Simulation summary

PET-OMat-S (machine-learned potential) gives orthorhombic BiNiSc2 (Amm2, orthorhombic) (remark: without LO-TO splitting) a maximum zone-center phonon frequency (no LO-TO splitting) of 214 1/cm. DFT-LDA predicts that monoclinic CdK2Br2Cl2 (C2/m, monoclinic) (remark: without LO-TO splitting) has a maximum zone-center phonon frequency (no LO-TO splitting) of 245 1/cm. DFT (r2SCAN) gives orthorhombic AlIn3As3Sb (Pmm2, orthorhombic) (at 1.5 GPa) (remark: without LO-TO splitting) a maximum zone-center phonon frequency (no LO-TO splitting) of 346 1/cm. hybrid DFT (HSE06) predicts that trigonal K6O2Te (P-31m, trigonal) (on the lattice of K6O2Se) (remark: without LO-TO splitting) has a maximum zone-center phonon frequency (no LO-TO splitting) of 320 1/cm. SevenNet-l3i5+D3(BJ) (machine-learned potential) predicts that rhombohedral Sn2SrN2 (R-3m, rhombohedral) (remark: doubtful: it relaxed to a cell whose proportions differ from the given one's by over 8%; without LO-TO splitting) has a maximum zone-center phonon frequency (no LO-TO splitting) of 462 1/cm. hybrid DFT (HSE06) predicts that orthorhombic InCu4La (Cmmm, orthorhombic) (remark: without LO-TO splitting) has a maximum zone-center phonon frequency (no LO-TO splitting) of 212 1/cm. DFT (r2SCAN) predicts that tetragonal Ag2MgSiS4 (I-4, tetragonal) (remark: without LO-TO splitting) has a maximum zone-center phonon frequency (no LO-TO splitting) of 497 1/cm. DFT (r2SCAN) gives orthorhombic HgMg3S4 (Cmmm, orthorhombic) (remark: without LO-TO splitting) a maximum zone-center phonon frequency (no LO-TO splitting) of 320 1/cm.